Computed values

Ru_6 cluster on monolayer WS<sub>2</sub>, unreacted on the surface | rev-vdW-DF2 (remark: the same calculation in r2SCAN+rVV10 missed its lab check; its magnetic state differs between methods; the flat form isn't level) | energy of the heaped or upright form less the flat-lying form -1.76 eV
process TaH<sub>2</sub>Cl<sub>3</sub>(g) + e⁻ → TaH<sub>2</sub>Cl<sub>2</sub>(g) + Cl⁺(g) + 2e⁻ | B2GP-PLYP-D3(BJ)//ωB97X-D3(BJ) (remark: not checked against measurements) | thermochemical threshold at 0 K 17.12 eV
Hf<sub>0.5</sub>Zr<sub>0.5</sub>O<sub>2</sub> in the antipolar Pbca structure, dual-substituted on the cation sublattice with 6.25% Ca and 12.5% Nb, zero pressure, one Hf<sub>13</sub>Zr<sub>13</sub>Nb<sub>4</sub>Ca<sub>2</sub>O<sub>64</sub> SQS | LDA (remark: not checked against measurements) | min(a<sub>pc</sub>, b<sub>pc</sub>, c<sub>pc</sub>) 4.962 Å | intermediate-length cell edge in the pseudocubic setting 5.018 Å | longest pseudocubic lattice parameter 5.193 Å
gaseous Ca(O2CH), name: (formato)calcium | ωB97M-V without VV10//ωB97X-D3(BJ) | dipole moment 0.83 D
gaseous SiCl3(NH3), name: amminetrichlorosilicon | ωB97X-D3(BJ) | center-to-ligand d<sub>min</sub>(Si–Cl) 2.070 Å | longest centre–ligand distance r<sub>max</sub>(Si–Cl) 2.088 Å | d(Si–N) 2.419 Å | narrowest Cl–Si–Cl angle 104 degrees | ∠(Cl–Si–Cl)_max 108 degrees | smallest Cl–Si–N bond angle 86 degrees
oxygen interstitial at the Σ75 asymmetric grain boundary (3 -4 0)/(2 -11 10) in face-centered cubic copper, misorientation angle 52.2°, MLIP stability rank 2/96 (rank 1 most stable), solute coverage 1.04 atoms/nm² | PBEsol + Landauer transport (remark: the same calculation in r2SCAN missed its lab check on pure metals' clean boundaries) | added area-specific resistance vs. the undoped boundary 0.107 fΩ m² | RA 0.302 fΩ m² | mean reflection coefficient for electrons 26.1 % | area-normalized Landauer conductance 0.8638 ×10¹⁵ S/m²
alpha-quartz SiO2 in P3221, vacancy of O next to a vacancy of Si, net spin 1 μB at charge -1 and 0 μB at charge -2 | HSE06 (remark: it has rearranged away from the named sites; such energies were too low in their lab check) | vertical emission energy for recombination of a conduction band electron with the defect in charge state -1 2.40 eV | vertical absorption energy for exciting an electron from the defect at charge -2 to the conduction band 5.16 eV | vertical emission energy for radiative hole capture at charge state -2 2.66 eV | vertical valence-band-to-defect transition energy, initial charge -1 5.42 eV
the aqueous cleavage of the Si-Si bond of SiF-Si across the dimer of a nine-atom cage cut from Si(100) and capped with H (a cluster model of silicon) by F⁻, 3 further explicit waters, etchant at 1 mol/L, associative path | r2SCAN-D4/SMD//B3LYP-D4 (remark: this method missed its lab check) | overall free-energy barrier ΔG‡ (25 °C, largest climb from the reactants or any earlier minimum) 32.8 kJ/mol | log10 of the Eyring rate constant per bond (s⁻¹) at 25 °C and 1 M etchant 7.1
process LuCl<sub>3</sub>(g) + e⁻ → LuCl<sub>2</sub>(g) + Cl⁺(g) + 2e⁻ | PBE0-D3(BJ)//ωB97X-D3(BJ) (remark: not checked against measurements) | thermochemical threshold at 0 K 18.07 eV
solid scandium 2,4-pentanedionate (Sc(C5H7O2)3), molecular crystal, space group Pbca, 8 formula units per primitive cell, hypothetical packing copied from the V analogue | rev-vdW-DF2 (remark: this method missed its lab check on differences between like compounds; melting and decomposition are ignored; this method overstates metal-organics' vapor pressures, on average over tenfold; a very soft mode may overstate the entropy and pressure; this functional's sublimation energies depend on the pseudopotentials) | common logarithm of the equilibrium vapor pressure in Pa at 25 °C -3.8 | common logarithm of the equilibrium vapor pressure in Pa at 75 °C -0.4 | common logarithm of the equilibrium vapor pressure in Pa at 125 °C 2.1 | common logarithm of the equilibrium vapor pressure in Pa at 175 °C 4.1 | temperature for a sublimation pressure of 1 Torr 398 K
wurtzite-type CoO(0001) surface with a bridging OH coverage of 5.7 nm⁻² (model of the native oxide of Co), reaction Ru(tmm)(CO)3 → Ru(tmm)(CO)2* + CO (Ru(tmm)(CO)3 = tricarbonyl(trimethylenemethane)ruthenium) at a full inhibitor layer of acetylacetone (enol) (bound by Hacac + OH* → C5H7O2* + H2O; 2.8 per nm²), at a gas pressure of 10 Pa, in a 1.40 nm² simulation cell | transition-state theory on HSE06-D3(BJ)//r2SCAN+rVV10 (remark: not checked against measurements; a higher saddle may lie on the way; with estimated vibrations) | log10 of the surface reaction rate constant relative to the adsorbed state, k in s⁻¹, T = 250 °C -13.9
Al<sub>3</sub>Zr in I4/mmm, tetragonal, substitutional magnesium impurity at the aluminum site (Mg<sub>Al</sub>), Al 4c site, D0_23 structure | r²SCAN (remark: not checked against measurements) | formation energy relative to the most stable Mg site in the extreme Al-rich limit, where a native defect has zero formation energy 1.33 eV | formation energy relative to the most stable Mg site in the extreme Zr-rich limit, where a native defect has zero formation energy 0.17 eV | formation energy above that of the most favorable Mg site, for chemical potentials at the middle of their allowed range 0.17 eV
elementary step CHC* + * → C2* + H* on Mo(110) | r2SCAN+rVV10//rev-vdW-DF2 (remark: not checked against measurements) | energy change of the surface reaction, each species adsorbed on its own -0.21 eV
the reaction CCHO* → CCO* + H* on Ru(10-11) | rev-vdW-DF2 | d<sub>TS</sub>(C-H), breaking bond 1.40 Å | abs(ν<sub>imag</sub>) at the TS, rigid slab 261 cm^-1 | Bader charge on the adsorbate in the transition state (net) -0.71 e | ZPE difference between transition state and initial state -0.13 eV
ZrO<sub>2</sub>:Si (Pca2₁, Si on 6.25% of cation sites), (001) layer under equibiaxial strain of -1%, one Zr<sub>30</sub>Si<sub>2</sub>O<sub>64</sub> special quasi-random cell, domain-wall-free switching with interchange of spacer and polar sublayers | LDA (remark: the same calculation in r2SCAN+rVV10 missed its lab check; real films switch at far lower fields) | intrinsic E<sub>c</sub> from the steepest slope of the path (forward) 7.6 MV/cm | intrinsic coercive field from max. dE/dP along the path, backward switching 8.0 MV/cm
clean tungsten (110) surface, reaction HfCp(NMe2)3 → C11H22HfN3* + H* (by C-H scission; HfCp(NMe2)3 = (cyclopentadienyl)tris(dimethylamido)hafnium) at a full inhibitor layer of (dimethylamino)trimethylsilane (bound by SiMe3(NMe2) → SiC5H14N* + ½ H2; 2.0 per nm²), at a gas pressure of 10 Pa, in a 1.48 nm² simulation cell | transition-state theory on rev-vdW-DF2//r2SCAN+rVV10 (remark: not checked against measurements; assumes that the H is carried off; the inhibitors move aside, over an unknown barrier; with estimated vibrations) | log₁₀ of the net reaction rate per surface site (s⁻¹) at 150 °C, side reactions ignored -14.5 | log₁₀ of the net reaction rate per surface site (s⁻¹) at 250 °C, side reactions ignored -13.1 | log₁₀ of the net reaction rate per surface site (s⁻¹) at 350 °C, side reactions ignored -12.1
Mo<sub>2</sub>N in I4<sub>1</sub>/amd, tetragonal | PBEsol on rescaled r2SCAN geometries (remark: not checked against measurements) | bulk ballistic G/A along [100] (T = 300 K) 0.954 ×10¹⁵ S/m²
one bromine atom on suspended graphene containing a single carbon vacancy, at the top of the permeation barrier | HSE06-D3(BJ) on r2SCAN+rVV10 geometries | total magnetic moment μ<sub>tot</sub> (spin contribution) 1 μ_B
the gas-phase dissociative electron attachment e⁻ + TeOF → TeF + O⁻ | CCSD(T)//ωB97X-D3(BJ) (remark: not checked against measurements) | thermochemical threshold at 0 K 2.54 eV
ZnInGaO4 in R3m, K on Zn's site | DD-RSH-CAM (remark: a lower state may be missing; this method missed its lab check on levels) | zero-phonon line for electron capture in charge state 0 2.42 eV | relaxation energy for electron capture in charge state 0 1.30 eV | average phonon energy for electron capture in charge state 0 45 meV | lower bound on the HR factor for electron capture at charge 0 28.9 | classical nonradiative multiphonon (NMP) barrier for electron capture in charge state 0 0.24 eV | peak emission energy E<sub>em</sub> for electron capture at charge 0 (if radiative) 1.12 eV
the gas-phase reaction VH4 + NH3 → VH3(NH2) + H2 | r2SCAN-D4//PBE0-D3(BJ) (remark: not checked against measurements; the reactants first form a complex; the barrier from the reactants' complex may be much higher) | apparent enthalpy barrier of the single step at 298 K, relative to infinitely separated reactants -68.2 kJ/mol
MgCu2-type Al<sub>2</sub>La, (001) single crystal, transport along [110], fully diffuse surface scattering (p = 0) | r2SCAN + a Boltzmann size-effect model (remark: not checked against measurements; its bulk resistivity comes from a calculation that missed its lab check) | 295 K resistivity of a 5 nm-thick film 70.5 μΩ-cm | 295 K resistivity of a 10 nm-thick film 60.8 μΩ-cm | 295 K resistivity of a 20 nm-thick film 55.9 μΩ-cm
hexagonal La<sub>2</sub>O<sub>3</sub>, substitutional silver impurity at the lanthanum site (Ag<sub>La</sub>) | r²SCAN | nearest-neighbor Ag-O distance (charge state +2) 1.99 Å | off-center distance of the Ag dopant, charge state +2 0.99 Å | nearest-neighbor Ag-O distance (charge state 0) 1.98 Å | off-center distance of the Ag dopant, charge state 0 1.03 Å | nearest-neighbor Ag-O distance (charge state -2) 2.30 Å | off-center distance of the Ag dopant, charge state -2 0.34 Å
dissociation of adsorbed Al(CH<sub>3</sub>)BrCl into adsorbed AlBrCl and CH<sub>3</sub> on the Al-terminated Al<sub>3</sub>Ta(110) surface | rev-vdW-DF2 (remark: this method missed its lab check; the saddle has no imaginary mode on a rigid slab) | energy barrier for the surface reaction from the adsorbed initial state 0.79 eV | apparent activation energy relative to the gas-phase reactant -1.26 eV
amorphous Ga-Zn-O with Ga:Zn = 5:1, Ga atom (neighbours O at 1.82, 1.91 and 1.96 Å; nearest metal Ga at 3.10 Å; 2.02 Å from the defect) with the most spin in its sphere at an O vacancy holding one H (charge 0; as H on metal; the missing O was bonded to 3 Ga; nearest metals Ga at 1.8 Å, Ga at 2.0 Å, Ga at 2.1 Å, Ga at 3.2 Å and Ga at 3.4 Å) | LAK on r2SCAN geometries (remark: a learned potential made the glass; it may ionize in a larger cell; this form is never the stable one in HSE06) | atomic s spin population ρ<sub>s</sub> in the PAW sphere 0.233 electrons | p-electron spin moment of the atom within its PAW sphere 0.116 electrons | d spin density integrated over the atom's PAW sphere -0.008 electrons
interstitial H near the interface of Al2O3 on GaN(0001), 5.1 Å into the GaN from interface 2, the N face, (000-1), of GaN against Al2O3, bonded to 1 N at charge +1, bonded to 3 Ga at charge -1 | HISS (remark: one site in one model; shallow levels aren't counted) | equilibrium charge state with E<sub>F</sub> = E<sub>VBM</sub> of GaN 1 e | stable charge state at the CBM of GaN -1 e
amorphous multicomponent oxide with In, Ga and Zn cations in a mole ratio of 2:2:1, In atom (bonded to 6 O; 3.43 Å from the defect) at interstitial H (charge -1; as H on metal; nearest metals In at 1.8 Å, In at 1.9 Å, Ga at 2.7 Å, Ga at 3.2 Å and In at 3.4 Å) | r²SCAN (remark: not checked against measurements; a learned potential made the glass; usually not the lowest form at this charge; without the cell's charged background, about 0.2 eV higher per unit of positive charge; with the core hole its sign may differ) | initial-state contribution to the In 1s binding energy shift from the average over In atoms in the defect-free film -0.83 eV | initial-state indium 1s core-electron binding energy minus that of the same atom without the defect -0.05 eV
As dangling bond (backed by one Al, one Ga and one In) with added F near the interface of Al2O3 on As-terminated In0.5Ga0.5As(001), depth 0.8 Å in In<sub>0.5</sub>Ga<sub>0.5</sub>As from interface 2, between its lower As-terminated (001) face and Al<sub>2</sub>O<sub>3</sub> | HSE06 (remark: one site in one model; one charge is only metastable; a lower structure may be missing; the passivant doesn't stay bonded at the defect; the defect moves or rebonds away from this site; a nearby site is lower; a lower state of another sort isn't counted; this method missed its lab check) | E<sub>t</sub> − E<sub>v</sub> (0/-1), In<sub>0.5</sub>Ga<sub>0.5</sub>As -0.60 eV
vapor-phase abstraction reaction of MoOCl<sub>4</sub> with hydrogen atoms producing MoOCl<sub>3</sub> and HCl | r2SCAN-D4//ωB97X-D3(BJ) (remark: the same calculation in ωB97M-V missed its lab check on transition metals' reaction enthalpies) | heat of reaction ΔH at 298 K -194.6 kJ/mol
alpha-Al<sub>2</sub>O<sub>3</sub> in R-3c, rhombohedral, complex of a vacancy on the aluminum sublattice and hydrogen at an interstitial site (V<sub>Al</sub>–H<sub>i</sub>), charge -2, atom: O with 1 H at 0.99 Å and 3 Al at 1.87 to 1.99 Å, 1.0 Å from the defect | PBEsol ΔSCF on r2SCAN geometries (remark: such values missed their lab check) | O 1s core-electron binding energy shift (ΔCEBE) relative to the pristine lattice 0.69 eV
splitting of adsorbed Ta(NH<sub>3</sub>)Br<sub>4</sub> into adsorbed Ta(NH<sub>3</sub>)Br<sub>3</sub> and one bromine adatom on the nitrogen-terminated (10-11) plane of epsilon-phase TaN | rev-vdW-DF2 (remark: this method puts whole depositions too far uphill) | energy change of the surface reaction, each species adsorbed on its own -1.27 eV
Sc-doped monoclinic Hf<sub>0.5</sub>Zr<sub>0.5</sub>O<sub>2</sub> (P21/c) with 6.25% of cation sites doped, charge-compensating O vacancies on 1.56% of O sites and uncompensated O vacancies on a further 1.56%, zero pressure, one Hf<sub>15</sub>Zr<sub>15</sub>Sc<sub>2</sub>O<sub>62</sub> SQS | r2SCAN+rVV10 (remark: not checked against measurements) | total energy relative to the ferroelectric orthorhombic phase (Pca21) -32.3 meV per formula unit